First-principles data

Mg3Al2Se6 [No. 146] by r2SCAN+rVV10 and r2SCAN → Fröhlich polaron constant α of conduction electrons 0.744, polaronic binding energy of a conduction electron 29 meV, e⁻ polaron eff. mass 0.29 m0, Fröhlich α (holes) 2.14, polaron binding energy Ep (holes) 86 meV, effective mass of the hole polaron 3.1 m0